First-principles data

Calculations on the band of the antisymmetric Ge-O stretch of OH bonded to Ge (one mode per cell) at the reacting site before the step Ge-O-H* + HfCl4 → Ge-O-HfCl3* + HCl (earlier: GeCl4 binds at O-H and loses Cl as HCl, then H2O replaces the grafted group's Cl with OH, releasing HCl (three times)) on α-cristobalite SiO2(101) with 4.9 single silanols per nm² (1.6 nm² cell) with rev-vdW-DF2 (remark: not checked against measurements) yield an infrared intensity (per cell, field normal to the surface) of 68 km/mol.